Simulation summary

Calculations on V2In in I4/mmm with r²SCAN yield a first-neighbor distance r(V–V) of 2.58 Å and a minimum V–In interatomic distance of 2.88 Å.
Calculations on TaFeCoPt in Pmmm with r²SCAN yield a minimum Fe–Pt interatomic distance of 2.64 Å and a minimum Ta–Co interatomic distance of 2.64 Å.
Calculations on Ac2Cu2O5 in C2/m with r²SCAN+U yield a minimum Cu–O interatomic distance of 1.87 Å and a minimum Ac–O interatomic distance of 2.48 Å.
Calculations on C15H18O2S in P2_1 with r²SCAN+rVV10 yield a minimum H–O interatomic distance of 0.98 Å, a minimum C–H interatomic distance of 1.08 Å, a first-neighbor distance r(C–C) of 1.33 Å, a minimum C–O interatomic distance of 1.42 Å and a minimum C–S interatomic distance of 1.75 Å.
Calculations on Np3O12RbTl2 in R-3m with r²SCAN yield a minimum Np–O interatomic distance of 1.82 Å, a minimum Tl–O interatomic distance of 2.79 Å and a minimum Rb–O interatomic distance of 3.00 Å.
With r²SCAN+U+rVV10, we obtain for Cl4CoNaTl in P2_1/m a minimum Co–Cl interatomic distance of 2.26 Å, a minimum Na–Cl interatomic distance of 2.76 Å and a minimum Tl–Cl interatomic distance of 3.06 Å.
With r²SCAN, we obtain for CaMg5Zn2 in Immm a minimum Mg–Zn interatomic distance of 2.77 Å and a minimum Ca–Zn interatomic distance of 3.21 Å.
Calculations on ScNiRhZn in F-43m with r²SCAN yield a minimum Ni–Zn interatomic distance of 2.64 Å, a minimum Sc–Ni interatomic distance of 2.64 Å and a minimum Sc–Rh interatomic distance of 2.64 Å.
Calculations on InVO4 in C2/m with r²SCAN yield a minimum V–O interatomic distance of 1.65 Å and a minimum In–O interatomic distance of 2.03 Å.
With r²SCAN, we obtain for Ce2Ir3RhSi4 in P-4m2 a minimum Ir–Si interatomic distance of 2.40 Å, a minimum Rh–Si interatomic distance of 2.43 Å and a minimum Ce–Ir interatomic distance of 3.16 Å.
Calculations on C2H5N3S2 in P2_1 with r²SCAN+rVV10 yield a minimum H–N interatomic distance of 1.01 Å, a minimum C–N interatomic distance of 1.32 Å and a minimum C–S interatomic distance of 1.68 Å.
Calculations on FeHoSi in P4/nmm with r²SCAN yield a minimum Fe–Si interatomic distance of 2.49 Å and a minimum Ho–Si interatomic distance of 2.89 Å.
With r²SCAN, we obtain for Mg9Si5 in R-3 a first-neighbor distance r(Si–Si) of 2.50 Å and a minimum Mg–Si interatomic distance of 2.69 Å.
With r²SCAN, we obtain for Ca13Pt2 in P-1 a minimum Ca–Pt interatomic distance of 2.80 Å and a first-neighbor distance r(Ca–Ca) of 3.95 Å.
With r²SCAN, we obtain for Nb3Fe in Pm-3n a first-neighbor distance r(Nb–Nb) of 2.55 Å and a minimum Nb–Fe interatomic distance of 2.85 Å.
With r²SCAN, we obtain for AcFSe in P6_3/mmc a minimum Ac–F interatomic distance of 2.52 Å and a minimum Ac–Se interatomic distance of 3.29 Å.
With r²SCAN, we obtain for AgCo2La5 in I4/mcm a minimum La–Co interatomic distance of 2.97 Å and a minimum La–Ag interatomic distance of 3.42 Å.
With r²SCAN, we obtain for In2ZrF6 in P-3m1 a minimum Zr–F interatomic distance of 2.02 Å and a minimum In–F interatomic distance of 2.30 Å.
With r²SCAN, we obtain for TeZr3 in P4_2/n a minimum Zr–Te interatomic distance of 2.86 Å.
Calculations on TiZr4 in Ibam with r²SCAN yield a first-neighbor distance r(Ti–Ti) of 2.84 Å and a minimum Zr–Ti interatomic distance of 2.90 Å.
Calculations on La3SiZn3 in Imm2 with r²SCAN yield a minimum Zn–Si interatomic distance of 2.48 Å, a first-neighbor distance r(Zn–Zn) of 2.54 Å, a minimum La–Zn interatomic distance of 3.18 Å and a minimum La–Si interatomic distance of 3.22 Å.
With r²SCAN, we obtain for GaRh5Y5 in Cmcm a minimum Rh–Ga interatomic distance of 2.49 Å, a first-neighbor distance r(Rh–Rh) of 2.68 Å and a minimum Y–Rh interatomic distance of 2.81 Å.
With r²SCAN, we obtain for HoIrO6Sr2 in C2/m a minimum Ir–O interatomic distance of 1.95 Å, a minimum Ho–O interatomic distance of 2.19 Å and a minimum Sr–O interatomic distance of 2.54 Å.
With r²SCAN, we obtain for GaPd2Sr3 in Pnma a minimum Pd–Ga interatomic distance of 2.50 Å, a minimum Sr–Pd interatomic distance of 3.11 Å and a minimum Sr–Ga interatomic distance of 3.22 Å.